DFT results

| Formula | Symmetry | System | Functional | DOS near EF (about ±0.2 eV) [states/eV per atom] |
|---|---|---|---|---|
| HfRh5 | Cmmm | at 6 GPa | PBEsol | 1.089 |